First-principles data

Sr3Zn3Bi2AsH3 [R3] was studied in HSE, where its volume equals 21.4 Å³/atom.
Within PET-MAD-S 1.6 (machine-learned potential), Pb4Cd2Se5Te [P-3m1] ((0001) biaxial strain, ε = -0.75%) is found to have a volume of 28.0 Å³/atom.
HfTiZn4Al2 [P-6m2] was studied in r²SCAN, where its volume equals 16.0 Å³/atom.
Within OFR2, germanium diselenide (GeSe2) [P4_12_12] is found to have a volume of 26.4 Å³/atom.
Within r²SCAN, Ti2VSi2Ge [Cmmm] is found to have a volume of 14.3 Å³/atom.
Within r²SCAN, ZrAuIn2 [P4/mmm] is found to have a volume of 20.6 Å³/atom.
YNbSi [P4/nmm] was studied in rev-vdW-DF2, where its volume equals 20.6 Å³/atom.
Within r²SCAN, Hf4SiGe3 [Pm] is found to have a volume of 17.8 Å³/atom.